First-principles data

crystal	symmetry	case	method	remark	V/N [A^3/atom]
BeZnSe2	Cm	-	DFT-PBEsol	doubtful: it relaxed to a cell whose proportions differ from the given one's by over 8%	20
InB2N3	P63/m	at 2 GPa	r2SCAN+rVV10	-	11
Nb5W4Co intermetallic	P4/mmm	(100) plane strained biaxially by -1.5%	DFT-PBEsol	not the ground state; doubtful	16
O	C2/c	-	rVV10	-	13
Ga6NP4As	P3m1	-	DFT (r2SCAN)	-	19
Ag2Al	I4/mmm	-	DFT-PBEsol	-	16
InGaP2	P3m1	-	hybrid DFT (HSE06)	-	23
Mn3CoFe6Ni6 intermetallic	I4mm	[001] axis strained uniaxially by -1.5%	MEAM (force field)	-	12